DFT results

AlTi7N8 in Fm-3m
functional: r2SCAN meta-GGA
difference in %R between polarizations (λ = 800 nm): 0 points

Ti6Ge2N9 in R-3m, rhombohedral
functional: r2SCAN meta-GGA
difference in %R between polarizations (λ = 800 nm): 2 points